{"formula": "CaSc16Al47", "sg": "I4/mmm", "xc": "r2SCAN meta-GGA", "density ρ [g/cm³]": 3.03, "energy relative to competing phases [meV per atom]": 33, "energy of cohesion [eV atom⁻¹]": 4.13, "DOS at the Fermi level [per eV per atom]": 0.33}
{"formula": "alpha-Y2Si2O7", "sg": "P-1", "xc": "r2SCAN meta-GGA", "density ρ [g/cm³]": 4.37, "energy relative to competing phases [meV per atom]": 7, "energy of cohesion [eV atom⁻¹]": 6.90, "experiment": "density = 4.18 g/cm³ (α, theoretical (X-ray) density)"}
{"formula": "CsCuZrSe3", "sg": "Cmcm", "xc": "r2SCAN meta-GGA", "density ρ [g/cm³]": 5.37, "energy relative to competing phases [meV per atom]": -76, "energy of cohesion [eV atom⁻¹]": 4.32}
{"formula": "ScMoSi", "sg": "Pnma", "xc": "r2SCAN meta-GGA", "density ρ [g/cm³]": 5.54, "energy relative to competing phases [meV per atom]": -35, "energy of cohesion [eV atom⁻¹]": 5.43, "DOS at the Fermi level [per eV per atom]": 0.49}
{"formula": "Ca4Nb2O9", "sg": "P21/c", "xc": "r2SCAN meta-GGA", "density ρ [g/cm³]": 4.25, "energy relative to competing phases [meV per atom]": -38, "energy of cohesion [eV atom⁻¹]": 6.36}
{"formula": "Ca2Pd2Al", "sg": "C2/c", "xc": "r2SCAN+rVV10", "density ρ [g/cm³]": 4.97, "energy relative to competing phases [meV per atom]": -44, "energy of cohesion [eV atom⁻¹]": 4.18, "DOS at the Fermi level [per eV per atom]": 0.28}
{"formula": "V4Ga2N", "sg": "I41/amd", "xc": "r2SCAN+rVV10", "density ρ [g/cm³]": 6.74, "energy relative to competing phases [meV per atom]": 71, "energy of cohesion [eV atom⁻¹]": 4.97, "DOS at the Fermi level [per eV per atom]": 0.47}
{"formula": "Zn8Ge8Sb15Se", "sg": "C2", "xc": "HSEsol", "density ρ [g/cm³]": 5.66, "energy relative to competing phases [meV per atom]": 70}